Computed values

1. a-SiO2/a-HfO2 interface with Bi–Sn oxide interlayer (cation ratio 75:25): r²SCAN (remark: a learned potential made the glass) threshold voltage shift -0.549 V, thickness added by the inserted layer 3.04 Å, energy per cation relative to the crystalline oxide -0.102 eV
2. trigonal Pr2O3(0001)/tetragonal Ca4Bi2O(001) heterointerface: r²SCAN+rVV10 with HSE06 band edges (remark: 4f levels left out) valence-band edge of Pr2O3 above that of Ca4Bi2O -3.26 eV, conduction-band edge of Pr2O3 above that of Ca4Bi2O 1.01 eV
3. F-43m CdS(110) on Fm-3m KH(110), fit 3: r²SCAN+rVV10 with HSE06 band edges valence-band edge of CdS above that of KH 1.07 eV, conduction-band edge of CdS above that of KH -1.33 eV
4. amorphous Ti0.9Hf0.1O2 on 4H-SiC: r²SCAN with hybrid band edges (remark: a learned potential made the glass; this method failed a lab check: barrier for electrons) conduction-band edge of Ti0.9Hf0.1O2 above that of 4H-SiC -0.399 eV
5. hexagonal MoSe2(0001)/trigonal SnSe2(0001) heterointerface: r²SCAN+rVV10 with HSE06 band edges valence-band edge of MoSe2 above that of SnSe2 0.846 eV, conduction-band edge of MoSe2 above that of SnSe2 0.978 eV
6. cubic YZn(110) deposited on tetragonal CaGeN2(110), fit 3: r²SCAN+rVV10 (remark: this method failed a lab check: work of separation) interfacial work of separation 2.14 J/m2
7. monoclinic MgWO4(110) deposited on monoclinic HfSe3(10-1): r²SCAN+rVV10 interfacial work of separation 0.500 J/m2, minimum atom–atom distance between film and substrate 2.26 Å, interfacial dipole shift -0.141 eV
8. Mo(110) on TaN-ended ε-TaN-type TaN(11−21): r²SCAN+rVV10 interfacial work of separation 3.63 J/m2, effective work of adhesion min(W_sep, 2γ_metal) 3.63 J/m2, equilibrium contact angle 85.6 °, equilibrium interface separation deq 2.02 Å
9. monolayer WTeS stacked on monolayer WSTe: HSE06 with r²SCAN's spin-orbit shift (remark: unreliable, as it has next to no gap) calculated band gap of WSTe 1.65 eV, calculated band gap of WTeS 1.65 eV
10. Pm-3n Nb3Au(100) on Pnma Cs2S(100): r²SCAN+rVV10 (remark: this method failed a lab check: work of separation) interfacial work of separation 1.08 J/m2
11. monoclinic ZnAs2(100) deposited on monoclinic As2Te3(001): r²SCAN+rVV10 interfacial work of separation 0.435 J/m2, minimum atom–atom distance between film and substrate 2.58 Å, interfacial dipole shift -0.226 eV
12. CaHg3 (#194): r²SCAN energy liberated by reaction with solid Al 0.00 eV per Al atom, mass of Al taken up in step 1 relative to initial sample mass 0.0 %